Simulation summary

CF$_{2}$/Ge(100)-p(2×2), clean surface with buckled dimers (coverage 0.78 × 10¹⁴ cm⁻², molecular state) was studied in HSE06-D3//r2SCAN+rVV10 (remark: the same calculation in r2SCAN+rVV10 missed its lab check), where its adsorption energy, defined as E(adsorbate/surface) − E(surface) − E(free adsorbate) equals -1.69 eV.
HfCp(NMe2)3 adsorbed on 4H-SiC(0001), with one H on each top Si atom (coverage 1.02 × 10¹⁴ cm⁻², molecular state) was studied in r2SCAN+rVV10 (remark: not checked against measurements), where its adsorption energy, defined as E(adsorbate/surface) − E(surface) − E(free adsorbate) equals -0.61 eV.